DFT results

| formula | symmetry | case | method | energy difference ΔE with respect to the unstrained lattice [meV/atom] | applied uniaxial stress (σ > 0 for tension) [GPa] |
|---|---|---|---|---|---|
| hcp Co | P63/mmc | -1% uniaxial strain along [1-100] | PET-OMat-S (machine-learned potential) | 0.843 | -2.506 |